Simulation summary

Sr2NiMoSe6 (Fm-3m); GGA-PBEsol; volume 23 Å3/atom